Calculations on C16H6S6 (C2/c) (at 1.5 GPa) with r2SCAN+D3(BJ) (remark: doubtful) yield an electron band mass of 2.42 m_0. Calculations on C18H8N4O2 (#12) (external pressure of 0.5 GPa) with SG4 (remark: doubtful) yield an electron band mass of 1.55 m_0. Calculations on beta-zinc pyrovanadate (#12) with r²SCAN (remark: doubtful: the cells may differ in a second way, such as a distortion that only some of them made, so their differences needn't come from the stated change) yield an electron band mass of 1.43 m_0. Calculations on ScOI (Pmmn) with rev-vdW-DF2 yield an electron band mass of 1.34 m_0. With HSE06+D3, we obtain for tungsten diselenide (WSe2) (#187) (external pressure of 4 GPa) an electron band mass of 0.46 m_0. With HSE, we obtain for AlCuS2 (aluminum copper sulfide) (#166) an electron band mass of 0.39 m_0. Experiment gives AlCuS2 (I-42d) an electron mass of 0.12 m_e (single crystal, exciton reflectivity analysis). Calculations on Zn3Be3S4Te2 (#156) with BEEF-vdW yield an electron band mass of 0.23 m_0. With rSCAN, we obtain for Mg2KAlTe4 (magnesium potassium aluminum telluride) (#121) an electron band mass of 0.21 m_0. Calculations on Rh4Sb4SeS3 (#146) with SCAN+rVV10 yield an electron band mass of 1.92 m_0. Calculations on tetragonal scheelite bismuth vanadate (+1.6% biaxial (001) strain at constant perpendicular cell length) with GGA-PBEsol yield an electron band mass of 1.10 m_0. Calculations on MoH3F3 (#160) (external pressure of 12 GPa) with rev-vdW-DF2 yield an electron band mass of 2.45 m_0. With GGA-PBEsol, we obtain for tantalum pentoxide (Ta2O5) (#12) (+2.4% [001] uniaxial strain) an electron band mass of 0.72 m_0. With r²SCAN, we obtain for SrPtP6 (strontium platinum phosphide) (#12) an electron band mass of 0.46 m_0. With r²SCAN, we obtain for Li2MgCl4 (lithium magnesium chloride) (#65) (using the Li2MgBr4 cell parameters) an electron band mass of 0.44 m_0. Calculations on Si2CN4 (#41) (+1% strain along [010], no Poisson relaxation) with r2SCAN+rVV10 (remark: doubtful: the result may have an error that comes from the set-up or the analysis) yield an electron band mass of 0.97 m_0. With GGA-PBEsol, we obtain for InGa3Al4As8 (C2) (at 3 GPa) an electron band mass of 0.16 m_0. With vdW-DF-C09, we obtain for ScBi2FeO6 (scandium bismuth iron oxide) (#148) (remark: doubtful) an electron band mass of 2.59 m_0. Calculations on ordered MoSe0.75Te1.25 (#8) with r2SCAN+rVV10 yield an electron band mass of 0.64 m_0. Calculations on C6H5BrN2 (#2) (external pressure of 2 GPa) with HISS+SOC (remark: doubtful) yield an electron band mass of 3.46 m_0. With WC, we obtain for tetragonal rutile tin dioxide an electron band mass of 0.18 m_0. In experiments on it, the electron mass is 0.3 m_e (density-of-states). With HSE06+D3(BJ), we obtain for C12H4Cl4S4 (#14) (external pressure of 1 GPa) (remark: doubtful) an electron band mass of 9.15 m_0. With r²SCAN, we obtain for Pb3MgS4 (lead magnesium sulfide) (#65) (remark: doubtful) an electron band mass of 0.21 m_0. With rVV10, we obtain for C3F3BrN2S3 (#11) (using the C3H3BrN2S3 cell parameters) an electron band mass of 2.54 m_0. Calculations on B7NAs6 (#119) with GFN1-xTB (tight binding) yield an electron band mass of 0.31 m_0.